Calculated properties

formula  space group  case  theory  remark  surface formation energy [J/m^2]
Ba4FeTaO8  Cmmm  (111) surface, ending in O over 2 Ba  r2SCAN+U  -  0.9
K₂Ni(H₂P₂O₇)₂·2H₂O  P1̄  (001) slab, top layer O, then H, O and HO  r2SCAN+U  -  0.2
double perovskite Ca₂FeO₆Os  -  (010) slab, top layer a half layer of O, then a half layer of O, Ca, O, FeOs, O, Ca, 2 O, 2 O and Ca  r2SCAN+U  -  1.3
Cu₅Lu  F4̄3m  (100) slab, top layer a half layer of Cu, then 2 Cu  r²SCAN  -  1.6
AlRu₆Si₅  Immm  (011) slab, top layer a half layer of Al, then Ru  r²SCAN  -  2.5
Ca2Pd3Ge  R-3m  (01-12) surface, ending in half a plane of PdGe over Ca  r²SCAN  -  1.0
BaCuFSe  P4/nmm  (102) slab, top layer CuF, then Ba  r²SCAN  -  0.4
η-Al₂NNiTi₃  -  (100) slab, top layer a half layer of Ti, then Ti  r²SCAN  -  2.7
Ti3Rh2Pt  Cmmm  (110) surface, ending in half a plane of Pt over Ti  r²SCAN  -  2.4
Cr₃Sc₂Si₄  P4₁2₁2  (001) slab, top layer a half layer of Cr, then Sc  r²SCAN  -  2.0
MgO₄Ru  P2/c  (110) slab, top layer 4 O, then Mg₂Ru₂  r²SCAN  -  0.7
chalcopyrite magnesium silicon phosphide  -  (110) slab, top layer P, then MgSi  r²SCAN  -  0.9
AsCdPSi  I2₁2₁2₁  (001) slab, top layer a half layer of As, then CdSi  r²SCAN  -  0.9
AlFe₈  I4/mmm  (101) slab, top layer 3 Fe, then Fe₂Al  r²SCAN  -  2.3
CuErS₃Sr  Cmcm  (011) slab, top layer Cu, then S  r²SCAN  -  0.6
Si2NCl5  P21/c  (001) surface, ending in Cl over Cl, Cl, Si and N  r2SCAN+rVV10  -  0.1
BrClSn  Pnma  (101) slab, top layer 2 Br, then Sn  r2SCAN+rVV10  -  0.2
GeSi₇Ti₄  P1̄  (110) slab, top layer TiGe, then Si  r²SCAN  -  1.6
Al₂₁Pd₈  I4₁/a  (101) slab, top layer Al, then PdAl₂  r²SCAN  -  1.3
cubic AsCa₃N  -  (110) slab, top layer a half layer of Ca, then CaAsN  r²SCAN  The ionisation energy lies outside the usual range, so it may be wrong  0.9
LaMgRh  Pnma  (100) slab, top layer Mg, then La  r²SCAN  -  0.9
BFeNi₂O₅  Pbam  (001) slab, top layer a half layer of Ni₃O₄, then NiFe₂O₆B₂  r2SCAN+U  -  1.2
Ga₂PSb  I4̄2d  (110) slab, top layer Ga, then SbP  r²SCAN  -  0.7
ScC (scandium monocarbide)  Pnma  (100) slab, top layer Sc, then Sc and 4 C  r²SCAN  -  2.0